Q: What does r²SCAN+rVV10 give for Cd2GaAlSb2Te2 (Pm)?
A: The E_form is -0.35 eV atom⁻¹.